Calculated properties

Sn on Si's site next to interstitial Fe in diamond cubic Si [Fd-3m] (charge +1, spin 3/2, about C2v symmetry, nucleus: Si with 4 Si at 2.35 to 2.36 Å, 4.55 Å from the atom with the most spin, mean of 2 alike) was studied in DD-PBE0 on HSE06 geometries (remark: the isotropic part lacks core polarization), where its Fermi-contact hyperfine coupling a for silicon-29 equals -3.17 MHz and its ²⁹Si dipolar hyperfine coupling T (A∥ = a$_{iso}$ + 2T) equals -0.40 MHz.
Tantalum at an interstitial site (Ta$_{i}$) in β-N$_4$Si$_3$ (charge 0, spin 1/2, about S6 symmetry, nucleus: Si with 4 N at 1.74 to 1.76 Å, 2.76 Å from the atom with the most spin, mean of 6 alike) was studied in PBEsol on HSE06 geometries (remark: the isotropic part lacks core polarization), where its Fermi-contact hyperfine coupling a for silicon-29 equals 3.50 MHz and its ²⁹Si dipolar hyperfine coupling T (A∥ = a$_{iso}$ + 2T) equals 0.52 MHz.
Chromium replacing silicon (CrSi) in 4H-CSi [#186] (4H polytype, charge 0, spin 1, on the quasi-cubic site of Si, about C3v symmetry, nucleus: Si with 4 C at 1.88 to 1.89 Å, 5.07 Å from the atom with the most spin) was studied in DD-PBE0 on HSE06 geometries (remark: the isotropic part lacks core polarization), where its Fermi-contact hyperfine coupling a for silicon-29 equals 0.87 MHz and its ²⁹Si dipolar hyperfine coupling T (A∥ = a$_{iso}$ + 2T) equals -0.08 MHz.
The carbon–vacancy complex (CSi–VSi) in alpha-quartz O$_2$Si (charge -3, spin 1/2, about C1 symmetry, nucleus: Si with 4 O at 1.60 to 1.62 Å, part of the defect, 4.0 Å from the atom with the most spin) was studied in PBEsol on HSE06 geometries (remark: HSE06, which gave the structure, may spread the hole too far; the isotropic part lacks core polarization), where its Fermi-contact hyperfine coupling a for silicon-29 equals 0.06 MHz and its ²⁹Si dipolar hyperfine coupling T (A∥ = a$_{iso}$ + 2T) equals -0.20 MHz.
Within PBEsol on HSE06 geometries, the phosphorus–vacancy complex (PGe–VSi) in zinc blende Si$_{0.5}$Ge$_{0.5}$ [#216] (an ordered alloy, charge -1, spin 1, about C3v symmetry, nucleus: Si with 4 Ge at 2.40 to 2.41 Å, 6.23 Å from the atom with the most spin, mean of 6 alike) (remark: the ground state is unsure; the isotropic part lacks core polarization) is found to have a Fermi-contact hyperfine coupling a for silicon-29 of -5.42 MHz and a ²⁹Si dipolar hyperfine coupling T (A∥ = a$_{iso}$ + 2T) of -1.08 MHz.
Ti on Si's site in Si2N2O [Cmc21] (charge -1, spin 1/2, about C1 symmetry, nucleus: Si with 1 O at 1.64 Å and 3 N at 1.67 to 1.75 Å, 2.99 Å from the atom with the most spin) was studied in r2SCAN on HSE06 geometries (remark: the isotropic part lacks core polarization), where its Fermi-contact hyperfine coupling a for silicon-29 equals -24.1 MHz and its ²⁹Si dipolar hyperfine coupling T (A∥ = a$_{iso}$ + 2T) equals -1.00 MHz.
A vacancy of Hf next to interstitial H in HfSiO4 [I41/amd] (charge 0, spin 1/2, about C1 symmetry, nucleus: Si with 4 O at 1.60 to 1.70 Å, 1.7 Å from the atom with the most spin) was studied in PBEsol on HSE06 geometries (remark: this charge is never the stable one; the isotropic part lacks core polarization), where its Fermi-contact hyperfine coupling a for silicon-29 equals 28.0 MHz and its ²⁹Si dipolar hyperfine coupling T (A∥ = a$_{iso}$ + 2T) equals -0.66 MHz.